DFT results

[r2SCAN+rVV10] Ta5Ru (C2/m): cell volume per atom = 17 Å³/atom
[r²SCAN] hexagonal BaMgOPo (P6_3mc): low-frequency dielectric constant = 11
[PBEsol] Ga2AlP2As (Imm2): enthalpy of formation = -0.4 eV atom⁻¹
[optB88-vdW] orthorhombic Ga2AlSbAs2 (C222) (remark: doubtful: it includes the strain energy of another functional's geometry): energy relative to the composition-weighted average of Ga2AlSb3 and Ga2AlAs3 in their F222 forms = 26.29 meV/atom
[PBEsol] hexagonal rubidium chloride (P6_3/mmc): incompressibility = 16 GPa [lab value: RbCl (Fm-3m): bulk modulus = 15.9 GPa (single crystal, 298 K, from single-crystal elastic constants)]
[LDA] rhombohedral Ga6AlBi7 (R3m): cell volume per atom = 31 Å³/atom
[vdW-DF-cx] Si4As7N (R3): near-Fermi-level density of states (DOS, window half-width ≈ 0.4 eV) = 0.203 states/eV per atom
[vdW-DF3-opt2] hexagonal NaAgS (P6_3/mmc): enthalpy of formation = -0.6 eV atom⁻¹
[PBEsol] monoclinic CsAuICl (Cm): calculated density = 3.738 g/cc, average nearest-neighbor distance ⟨d_NN⟩ = 2.631 Å, length of lattice vector a = 10.13 Å, b-axis length = 5.865 Å, c = 8.115 Å, conventional unit cell angle β = 114.9 degrees
[r²SCAN] tetragonal Sc3Pt2Mg (P4/mmm): ρ_0 × λ (∥ c) = 23.96 10⁻¹⁶ Ω m²
[PET-OMat-S (machine-learned potential)] orthorhombic Fe2Rh4SnPb (Cmmm): polycrystalline shear wave velocity = 2.228 km/s, Debye temperature from elastic constants = 297.7 K
[HSE06] orthorhombic AgAlB4 (Immm) (remark: doubtful: it includes the strain energy of another functional's geometry): enthalpy of formation = 0.3 eV atom⁻¹
[OFR2] rhombohedral SbGa3P3As (R3m): near-Fermi-level density of states (DOS, window half-width ≈ 0.2 eV) = 0.339 states/eV per atom
[rVV10] ZrTiTe4 (C2/m), at 1 GPa (remark: without LO-TO splitting): highest Γ-point phonon frequency = 235 cm-1
[GAM] tetragonal CdZrNi2 (P4/mmm): calculated E_gap = 0.0 eV
[r2SCAN+rVV10] elpasolite Cs2KCuF6, -2.4% biaxial strain parallel to (111), zero out-of-plane strain: highest spin moment of any atom = 1.234 μB, strain energy E_s = 6.906 meV/atom, mean in-plane stress (negative in compression) = -2.823 GPa